DFT results

Compound & Case & Theory & Remark & Energy of the pre-reaction complex relative to the gas-phase molecule and the bare glass [eV] \\
\hline
a-C:H with 36 at.% H (modeled as C$_{96}$H$_{54}$) & reaction C=C + H2O → C(OH)-CH of one molecule with one C=C bond, at one 1.33 Å bond picked as typical, with the attacked C bonded to 3 C, and the double bond's other C to 3 C at angles of 108° and 125° to the bond & rev-vdW-DF2 on r2SCAN+rVV10 geometries & not checked against measurements; the glass is a bond-switching model & -0.06 \\
hydrogenated silicon-rich silicon nitride (SRN, a-SiN:H, H atomic fraction 13%) represented by Si$_{52}$N$_{56}$H$_{16}$ & reaction Si-N + NH3 → Si-NH2 + H-N of one molecule with one Si-N bond, at one 1.78 Å bond picked as typical, with the attacked Si bonded to 3 N and 1 Si, and the leaving N to 3 Si at angles of 116° and 122° to the bond & r2SCAN+rVV10 & not checked against measurements; the glass is a bond-switching model & -0.62 \\
phosphosilicate glass with one P to eight Si (modelled as Si32P4O74) & reaction Si-O + HBr → Si-Br + H-O of one molecule with one Si-O bond, at one 1.61 Å bond picked as typical, with the attacked Si bonded to 4 O, and the leaving O to 2 Si at an angle of 162° to the bond & r2SCAN on r2SCAN+rVV10 geometries & not checked against measurements; the glass is a bond-switching model & -0.06 \\
hydrogenated amorphous silicon carbonitride (SiCN:H) with 21% H (modelled as Si46N32C26H28) & reaction Si-N + HF → Si-F + H-N of one molecule with one Si-N bond, at one 1.79 Å bond picked as typical, with the attacked Si bonded to 3 N and 1 C, and the leaving N to 3 Si at angles of 116° and 120° to the bond & r2SCAN on r2SCAN+rVV10 geometries & not checked against measurements; the glass is a bond-switching model; this glass's gap and easiest reactions may be those of defects & -0.56 \\
FSG (SiOF) with 7 at.% F (modeled as Si$_{36}$F$_{8}$O$_{68}$) & reaction Si-F + H2 → Si-H + HF of one molecule with one Si-F bond, single 1.58 Å bond chosen as typical, d(Si–F) = 1.58 Å and d(Si–O) = 1.61, 1.61, 1.61 Å at the attacked Si, leaving F coordinated to 1 Si & r2SCAN on r2SCAN+rVV10 geometries & not checked against measurements; the glass is a bond-switching model & -0.04 \\
amorphous hydrogenated silicon carbonitride (a-SiCN:H) containing 39 at.% hydrogen (Si$_{36}$N$_{22}$C$_{28}$H$_{54}$ model) & reaction Si-C + H2 → Si-H + H-C of one molecule with one Si-C bond, scission of one typical 1.92 Å bond, first shell of attacked Si: 2 N + 2 C, of departing C: 4 Si, Si–C–Si angles involving this bond 98°, 106° and 108° & rev-vdW-DF2 on r2SCAN+rVV10 geometries & not checked against measurements; the glass is a bond-switching model & -0.14 \\
p-OSG (SiCOH) with 2 CH3 per 3 Si (cell composition Si$_{27}$C$_{18}$O$_{45}$H$_{54}$) & reaction Si-O + H2O → Si-OH + H-O of one molecule with one Si-O bond, single 1.61 Å bond picked for low TS energy, attacked Si 4-fold coordinated by O, leaving O 2-fold coordinated by Si, bond angle at that O 148° & r2SCAN on r2SCAN+rVV10 geometries & not checked against measurements; the glass is a bond-switching model & -0.22 \\
non-crystalline Si$_{3}$N$_{4}$ & reaction Si-N + NH3 → Si-NH2 + H-N of one molecule with one Si-N bond, attack on the Si of one SiN4 unit, at a 1.65 Å bond selected for a low-lying TS and product, leaving N shared by 3 Si at 118° and 132° to that bond & r2SCAN on r2SCAN+rVV10 geometries & not checked against measurements; a learned potential made the glass & -0.39 \\